{"compound": "monoclinic Li₃Ca₂USe₆", "space_group": "C2/m, no. 12", "method": "r²SCAN", "⟨q_Bader⟩(Li) [e]": 0.91, "⟨q_Bader⟩(Ca) [e]": 1.49, "⟨q_Bader⟩(U) [e]": 2.02, "⟨q_Bader⟩(Se) [e]": -1.29}